Simulation summary

Q: What does HISS give for self-trapped holes (a peroxide at charge +2) in amorphous In-Ga-Zn oxide (In:Ga:Zn = 3:1:2) (on atoms within a few Å of an O site at the top of the valence band, originally bonded to Zn at 1.96 Å, In at 2.05 Å, In at 2.07 Å) (remark: a learned potential made the glass; not checked against measurements, and a related check on crystals missed; a single hole may be bound too weakly; one site in one model)?
A: The effective Hubbard correlation energy U of the defect is -0.33 eV.

Task: estimate the optB86b-vdW on r2SCAN geometries result for Si on C's site in Ti2AlC (space group P63/mmc) (remark: not checked against measurements).
Answer: Si impurity formation energy, referenced to bulk Si and diamond 3.54 eV

Q: What does B2GP-PLYP-D3(BJ)//ωB97X-D3(BJ) give for the gas-phase dissociative electron attachment e⁻ + MoCl2(NCMe) → MoCl(NCMe)⁻ + Cl (NCMe: acetonitrile) (remark: not checked against measurements)?
A: The thermochemical threshold at 0 K is 3.72 eV.

Task: estimate the optB88-vdW//r2SCAN+rVV10 result for the reaction HfCl4 → HfCl3* + Cl* on amorphous Al2O3 with 7.2 OH per nm² (1.11 nm² cell) (remark: r2SCAN+rVV10 missed its lab check on barriers; includes a surface proton's move; one patch of a glass that a learned potential made; other bonds change too; the slab has a lower form).
Answer: activation energy E<sub>a</sub> referenced to the adsorbed state 0.12 eV

Task: estimate the r2SCAN+rVV10 result for initially bare Pd(110), after adsorbing 9.3 Cl per nm² (0.86 nm² cell) (remark: a rebuilt layer, which a real surface needn't reach; its electronic state is in doubt; r2SCAN+rVV10's magnetism here may be an artefact).
Answer: number of broken back bonds per cell 6

Q: What does ωB97M-V without VV10//ωB97X-D3(BJ) give for gaseous GeMe2(SiH3) (name: dimethyl(silyl)germanium) (remark: not checked against measurements)?
A: The static electronic polarizability (α<sub>xx</sub> + α<sub>yy</sub> + α<sub>zz</sub>)/3 is 14.1 Å3.

Task: estimate the B2GP-PLYP-D3(BJ)//ωB97X-D3(BJ) result for the gas-phase dissociative ionization e⁻ + Pt(CO)2(CNMe) → Pt(CO)(CNMe)⁺ + CO + 2 e⁻ (CNMe: methyl isocyanide) (remark: not checked against measurements).
Answer: thermochemical threshold at 0 K 8.97 eV

Q: What does ωB97M-V//ωB97X-D3(BJ) give for the gas-phase dissociation Mg(tBu)Cl⁺ → MgCl⁺ + tBu (remark: not checked against measurements)?
A: The 0 K dissociation energy is 2.04 eV.

Q: What does RPBE give for interstitial B in Ta (space group Im-3m) (remark: not checked against measurements)?
A: The formation energy relative to the most stable B site is 0.00 eV.

Q: What does r2SCAN-D4//ωB97X-D3(BJ) give for the dipolar dissociation (DD) channel e⁻ + AsF<sub>2</sub>Br → F⁻ + [AsFBr]⁺ + e⁻ (gas phase) (remark: not checked against measurements)?
A: The thermochemical threshold at 0 K is 10.10 eV.

Task: estimate the r2SCAN result for the V_Os–F complex in AlOs (space group No. 221) (F at a site neighboring 2 Al).
Answer: partial charge on fluorine from Bader analysis -0.93 e and Bader atomic volume of fluorine 10.5 Å3

Task: estimate the PBE0-D3(BJ)//ωB97X-D3(BJ) result for the gas-phase ion-pair formation e⁻ + ZnCl(NEtMe) → Zn(NEtMe)⁺ + Cl⁻ + e⁻ (remark: not checked against measurements).
Answer: thermochemical threshold at 0 K 8.10 eV

Task: estimate the r2SCAN+rVV10//rev-vdW-DF2 result for the reaction CH2C* → CHC* + H* on Rh(111) (remark: the same calculation in rev-vdW-DF2 missed its lab check; the slab's lower magnetic state isn't used).
Answer: E<sub>TS</sub> − E<sub>IS</sub>, with the adsorbed reactant as initial state 1.17 eV

Task: estimate the optB88-vdW//rev-vdW-DF2 result for the decomposition of surface-bound SiF<sub>2</sub>N(CH<sub>3</sub>)<sub>2</sub> to surface-bound N(CH<sub>3</sub>)<sub>2</sub> and SiF<sub>2</sub> on silicon-terminated TaSi<sub>2</sub>(10-12) (remark: not checked against measurements).
Answer: ΔE of reaction with adsorbates at infinite separation 0.52 eV

Task: estimate the r2SCAN on r2SCAN+rVV10 geometries result for a surface Ru atom (bonded to 9 Ru, and to F of the adsorbate; level with the adsorbate-free surface's top heavy atom; one of 8 alike) beside reacted NF3 (split into N (on Ru) and 3 × F (on Ru)) on adsorbate-free Ru(0001) (0.99 nm⁻² coverage) (remark: other products may be lower).
Answer: net Bader charge of the ruthenium atom in the ground state 0.15 e, Bader charge on Ru in the core-hole state, including the charge of the hole -0.14 e and range (max − min) of Ru 3d5/2 shifts over like atoms in the initial-state approximation 0.19 eV

Q: What does rev-vdW-DF2//r2SCAN+rVV10 give for WF6 adsorbed on a full inhibitor layer of (dimethylamino)trimethylsilane (bound by SiMe3(NMe2) + H* → SiC3H9* + C2H7N; 2.8 per nm²) on amorphous SiO<sub>2</sub> film surface with an areal OH density of 4.1/nm² (1.45 nm² periodic slab model) (remark: not checked against measurements; one patch of a glass that a learned potential made; the slab has a lower form)?
A: The non-dissociative adsorption energy (negative if bound) is -0.26 eV.